DFT-r2SCAN run on LaTaN2O (Fmmm), -2% uniaxial strain along [010] finished: lattice constant a = 7.950 Å, lattice constant b = 7.871 Å, lattice constant c = 8.316 Å, density = 9.288 g/cm³, mean distance to the nearest neighbour = 2.142 Å, shortest distance from Ta to its first shell of neighbours = 2.034 Å
DFT-PBEsol run on Fe7PtPd6 (P4/mmm) finished: lattice constant a = 2.677 Å, lattice constant c = 25.91 Å, density = 10.95 g/cm³, mean distance to the nearest neighbour = 2.646 Å
DFT-PBE run on lanthanum silver lead antimonide LaAgPbSb (P4/nmm) finished: lattice constant a = 4.667 Å, lattice constant c = 10.12 Å, density = 8.672 g/cm³, mean distance to the nearest neighbour = 3.143 Å, shortest distance from Ag to its first shell of neighbours = 2.941 Å, longest distance from Ag to its first shell of neighbours = 3.493 Å
DFT-PBEsol run on TeMoO6 (P4/mmm), at 5 GPa finished: lattice constant a = 3.745 Å, lattice constant c = 7.483 Å, density = 5.055 g/cm³, mean distance to the nearest neighbour = 1.871 Å, mean distance from the Te site to its 6 nearest neighbours = 1.873 Å
PBE+U run on rubidium iron thallium fluoride RbFeTlF6 (Imma) finished: lattice constant a = 7.709 Å, lattice constant b = 7.908 Å, lattice constant c = 10.57 Å
DFT-PBE run on lead zirconium titanium oxide Pb3Zr2TiO9 (Cm), +2.25% uniaxial deformation along [001] finished: lattice constant a = 10.16 Å, lattice constant b = 5.817 Å, lattice constant c = 7.332 Å, density = 7.635 g/cm³, mean distance to the nearest neighbour = 2.069 Å, shortest distance from Zr to its first shell of neighbours = 2.001 Å
DFT-r2SCAN run on Al8As7Sb (Pm), -2.4% uniaxial deformation along [010] finished: lattice constant a = 9.726 Å, lattice constant b = 3.951 Å, lattice constant c = 9.726 Å, density = 3.836 g/cm³, mean distance to the nearest neighbour = 2.457 Å, shortest distance from Sb to its first shell of neighbours = 2.584 Å
DFT-PBE run on rhodium cobalt nickel boride Rh5CoNiB3 (Cm) finished: lattice constant a = 12.85 Å, lattice constant b = 7.505 Å, lattice constant c = 4.602 Å, β of the conventional cell = 90.10 °
DFT-PBEsol run on Ti4Si3Ge (P2/m), at 10 GPa finished: lattice constant a = 4.076 Å, lattice constant b = 3.564 Å, lattice constant c = 7.472 Å, density = 5.330 g/cm³, mean distance to the nearest neighbour = 2.571 Å
PBE+U run on lead hafnium vanadium oxide Pb2HfVO6 (P4mm) finished: lattice constant a = 5.676 Å, lattice constant c = 4.318 Å
DFT-r2SCAN run on calcite-type strontium carbonate finished: lattice constant a = 5.221 Å, lattice constant c = 18.39 Å, density = 3.389 g/cm³, mean distance to the nearest neighbour = 1.538 Å, shortest distance from C to its first shell of neighbours = 1.292 Å, longest distance from C to its first shell of neighbours = 1.292 Å; vs observed: SrCO3 (strontianite, Pnma): density = 3.7 g/cm³ (298 K)
DFT-PBEsol run on Sb2MnFeO6 (R3) (remark: not the ground state) finished: lattice constant a = 5.481 Å, lattice constant c = 13.71 Å, density = 6.287 g/cm³, mean distance to the nearest neighbour = 1.970 Å